Calculated properties

According to HSE06 on r2SCAN geometries, an O atom (bonded to 1 In, 1 Ga and 1 Zn; 2.94 Å from the defect) at interstitial H (charge -1; as H on metal; nearest metals Zn at 1.7 Å, Ga at 1.8 Å, Ga at 3.0 Å, Zn at 3.3 Å and Ga at 3.3 Å) in InGaZnO4 quenched into the amorphous state at 3 K ps⁻¹ (remark: such values missed their lab check; a learned potential made the glass; usually not the lowest form at this charge; includes a lasting rearrangement of the glass) has a C_Q(¹⁷O) of 5.34 MHz.